DFT results

According to r2SCAN+rVV10, RbAgTmCl5 (space group C2/c) has an energy of formation of -2.09 eV per atom.
According to r2SCAN, Ba3SnNb2O9 (space group P-3m1, No. 164) has an energy of formation of -2.86 eV per atom.